Crystal  Space group  Functional  Remark  E_form [eV atom⁻¹]  measured
cubic CuSc5S8  F-43m  PET-OMAD-S+D3(BJ) (machine-learned potential)  -  -1.9  -
rhombohedral Sn3Te2Se  R32  DFT (r2SCAN)  -  -0.1  -
orthorhombic Mo3WTe8  Imm2  SOGGA  doubtful: it includes the strain energy of another functional's geometry  -0.2  -
triclinic IrCdRbI3BrCl2  P1  hybrid DFT (HSE06)  -  -1.0  -
tetragonal MgCaGe  P4/nmm  DFT (r2SCAN)  -  -0.6  -
ZrPt8  I4/mmm  PET-OMat-S (machine-learned potential)  -  -0.5  -
tetragonal Ag2NiGd3  P4/mmm  DFT (r2SCAN)  -  -0.2  -
cubic SnCuRhMg  F-43m  BEEF-vdW  -  -0.3  -
triclinic SnCsS3  P-1  DFT (r2SCAN)  -  -0.9  -
Ba2BiSbO6  R-3  GAM  -  -1.9  -
tetragonal ZnZr  P4/mmm  r²SCAN+D3(BJ)  -  -0.3  -
orthorhombic AlKO2  Pna2_1  MACE-MPA-0+D3(BJ) (machine-learned potential)  -  -2.8  AlKO2 (Pbca): formation enthalpy = -1141 kJ/mol (298 K)